Q: What does CHGNet 0.3.0 (machine-learned potential) give for trigonal CoZnOTe [P3m1]?
A: The volume is 18.5 Å3/atom.

Q: What does GFN1-xTB (tight binding) give for trigonal SnGe₇ [P3m1]?
A: The volume is 25.2 Å3/atom.

Task: estimate the PBEsol result for Na2Cd3Te4 [P-43m] (at 0.5 GPa).
Answer: volume 33.0 Å3/atom

Task: estimate the AM05 result for rhombohedral TiMoCN [R3m].
Answer: volume 9.8 Å3/atom

Task: estimate the MACE-MPA-0 (machine-learned potential) result for tetragonal ScSbO₄ [P4̄m2].
Answer: volume 11.0 Å3/atom

Task: estimate the PBEsol result for monoclinic ZrTiV₄Si₁₂ [P2].
Answer: volume 13.3 Å3/atom

Task: estimate the PBE result for Ta3SnO6 [P63/mcm].
Answer: volume 14.5 Å3/atom

Q: What does GFN1-xTB (tight binding) give for monoclinic SnGeSi₄ [Cm] (ε_[100] = +0.8%, uniaxial)?
A: The volume is 25.8 Å3/atom.

Task: estimate the LDA result for SrHgAsBr [Pmm2] (remark: doubtful: it relaxed to a cell whose proportions differ from the given one's by over 8%).
Answer: volume 25.8 Å3/atom

Q: What does SevenNet-l3i5 (machine-learned potential) give for triclinic Bi₃AsO₇ [P1̄] ((001) biaxial strain, ε = -0.5%)?
A: The volume is 14.5 Å3/atom.

Task: estimate the GFN1-xTB (tight binding) result for monoclinic SnSi₃CGe₃ [Cm] ((001) biaxial strain, ε = -1.5%).
Answer: volume 19.9 Å3/atom

Q: What does PBE give for cubic cesium hexabromoselenate(IV) [Fm3̄m]?
A: The volume is 35.3 Å3/atom.